Computed values

isolated neutral Ge–Zr atom pair, lowest state found, referenced to the free atoms by scalar-relativistic LDA (remark: not checked against measurements) => pair potential V(r) at r = 0.3 Å 8152.8 eV, pair potential V(r) at r = 0.35 Å 5499.3 eV, pair potential V(r) at r = 0.4 Å 3805.7 eV, pair potential V(r) at r = 0.45 Å 2717.4 eV, pair potential V(r) at r = 0.5 Å 2007.7 eV, pair potential V(r) at r = 0.6 Å 1085.8 eV
isolated neutral Li–Ti atom pair, lowest state found, referenced to the free atoms by scalar-relativistic CCSD(T) (remark: not checked against measurements) => pair potential V(r) at r = 0.07 Å 8450.6 eV, pair potential V(r) at r = 0.1 Å 5011.2 eV, pair potential V(r) at r = 0.125 Å 3538.7 eV, pair potential V(r) at r = 0.15 Å 2631.1 eV, pair potential V(r) at r = 0.2 Å 1596.1 eV, pair potential V(r) at r = 0.25 Å 1030.6 eV
an isolated pair of neutral Ca and Co atoms, lowest electronic state found, relative to the separate atoms by scalar-relativistic ωB97M-V (remark: not checked against measurements) => pair potential V(r) at r = 1.1 Å 36.28 eV, pair potential V(r) at r = 1.2 Å 21.76 eV, pair potential V(r) at r = 1.3 Å 12.86 eV, pair potential V(r) at r = 1.4 Å 7.636 eV, pair potential V(r) at r = 1.5 Å 4.750 eV, pair potential V(r) at r = 1.6 Å 3.269 eV
isolated neutral Tc–Sn atom pair, lowest state found, referenced to the free atoms by scalar-relativistic r2SCAN (remark: not checked against measurements) => pair potential V(r) at r = 0.35 Å 8438.1 eV, pair potential V(r) at r = 0.4 Å 5789.8 eV, pair potential V(r) at r = 0.45 Å 4152.1 eV, pair potential V(r) at r = 0.5 Å 3080.4 eV, pair potential V(r) at r = 0.6 Å 1766.8 eV, pair potential V(r) at r = 0.7 Å 1018.9 eV
isolated neutral Be–S atom pair, lowest state found, referenced to the free atoms by scalar-relativistic ωB97M-V (remark: not checked against measurements) => pair potential V(r) at r = 1.3 Å 1.755 eV, pair potential V(r) at r = 1.4 Å -0.854 eV, pair potential V(r) at r = 1.5 Å -2.373 eV
isolated neutral Li–Mg atom pair, lowest state found, referenced to the free atoms by scalar-relativistic LDA (remark: not checked against measurements) => pair potential V(r) at r = 1.2 Å 8.459 eV, pair potential V(r) at r = 1.3 Å 6.574 eV, pair potential V(r) at r = 1.4 Å 5.164 eV, pair potential V(r) at r = 1.5 Å 4.058 eV, pair potential V(r) at r = 1.6 Å 3.170 eV, pair potential V(r) at r = 1.8 Å 1.886 eV
Ir + Ir system (two neutral atoms in free space), lowest state found, referenced to the free atoms by scalar-relativistic PBE0 (remark: not checked against measurements) => pair potential V(r) at r = 0.45 Å 7767.1 eV, pair potential V(r) at r = 0.5 Å 5424.9 eV, pair potential V(r) at r = 0.6 Å 2763.3 eV, pair potential V(r) at r = 0.7 Å 1520.6 eV, pair potential V(r) at r = 0.8 Å 871.8 eV, pair potential V(r) at r = 0.9 Å 512.8 eV
isolated neutral Ar–Ba atom pair, lowest state found, referenced to the free atoms by scalar-relativistic PBE0 (remark: not checked against measurements) => pair potential V(r) at r = 1.2 Å 92.33 eV, pair potential V(r) at r = 1.3 Å 65.40 eV, pair potential V(r) at r = 1.4 Å 47.13 eV, pair potential V(r) at r = 1.5 Å 33.95 eV, pair potential V(r) at r = 1.6 Å 24.40 eV, pair potential V(r) at r = 1.8 Å 12.74 eV